crystal, space group, system, theory, work function [eV]
WVZr, Imma, (211)-oriented surface, r²SCAN, 3.79
ZnVNb4Sb2, I4/mcm, (101)-oriented surface, r²SCAN, 4.02
Co2NbY2, Immm, (001)-oriented surface, r²SCAN, 2.32
Al2Nb3C, P4132, (310)-oriented surface, r²SCAN, 4.13
Ni7Mn, P4/mmm, (112)-oriented surface, r²SCAN, 4.80
IrTi3N, Cmcm, (110)-oriented surface, PBEsol, 3.49
Co2Sc7Te2, Imm2, (010)-oriented surface, r²SCAN, 3.82
Ni4B3, C2/c, "(11-2) surface, no spin", r²SCAN, 4.95
Ni7Nb6 mu phase, -, (10-14)-oriented surface, r²SCAN, 4.01
Nb5Si3B, P63/mcm, (11-22)-oriented surface, r²SCAN, 4.20
Cu4Zr3Si4, Immm, (011)-oriented surface, r²SCAN, 3.71
Mn2ThSi2, I4/mmm, (114)-oriented surface, r²SCAN, 4.00
Pt2ScSi, Cmcm, (112)-oriented surface, r2SCAN+rVV10, 4.65
Ca3TlN, Pm-3m, (211) surface, PBEsol, 2.59
CdY4S2, Cmcm, (023)-oriented surface, PBEsol, 3.12
ReCr4, I4/m, (100)-oriented surface, r²SCAN, 4.14